formula & symmetry & functional & remark & mixing enthalpy with respect to I4/mmm Nb$_5$O$_2$ and I4/mmm Nb$_5$Se$_2$ [meV atom⁻¹] \\
\hline
Nb5SeO & Cmmm & r²SCAN+rVV10 & doubtful: it includes the strain energy of another functional's geometry & 77.00 \\
orthorhombic Nb$_{10}$Se$_3$O & Amm2, orthorhombic & HSE06+D3(BJ) & doubtful: the cell and its end members may not have kept one structure & 70.51 \\